DFT results

PBEsol run on AlGa3NAs3 in Pmm2 finished: density of states within about 0.4 eV of the Fermi level = 0.062 states/eV per atom